- rhombohedral ordered Rb1.5K0.5Se (R-3m): DFT-r2SCAN net spin moment 0.00 μB/atom
- NaScS2 (R-3m): DFT-PBE average volume per atom 20.4 Å^3/atom
- tetragonal Sr2HfGeO6 (I4/m): DFT-HSE06 calculated energy band gap 6.40 eV
- rhombohedral K3ReO5 (R-3): DFT-r2SCAN net spin moment 0.00 μB/atom
- KCu2TaS4 (Ama2): DFT-r2SCAN heat of formation -1.01 eV atom⁻¹
- Li3Ti3Cl14 (P1): r2SCAN+U mass per unit volume 2.17 g/cc, ΔE vs. competing phases 21 meV atom⁻¹
- tetragonal LaPt3Si (P4mm): DFT-r2SCAN heat of formation -1.18 eV atom⁻¹
- tetragonal Y(BF4)F2 (I-4): DFT-r2SCAN heat of formation -3.74 eV atom⁻¹
- orthorhombic BaBiAuO2 (Cmcm): DFT-HSE06 calculated lowest direct bandgap 2.30 eV
- tetragonal LiCu2F6 (P42/mnm): DFT-r2SCAN average volume per atom 10.5 Å^3/atom
- orthorhombic CsMnF4 (Pbam): DFT-r2SCAN (remark: the magnetic order is undecided) net spin moment 0.67 μB/atom
- orthorhombic Ta4Mo7B8 (Immm), nonmagnetic calculation: DFT-PBE mass per unit volume 11.11 g/cc, atomization energy per atom 7.23 eV atom⁻¹, DOS(EF) 0.36 per eV per atom
- trigonal Cs2NbVBr6 (P-3m1): r2SCAN+U mass per unit volume 4.50 g/cc
- hexagonal Y2CI (P63/mmc): r2SCAN+rVV10 average volume per atom 22.4 Å^3/atom
- BaAg2C3S2 (P-3m1): r2SCAN+rVV10 average volume per atom 18.2 Å^3/atom
- MgZn2MnO4 (P3m1): r2SCAN+U+rVV10 net spin moment 0.00 μB/atom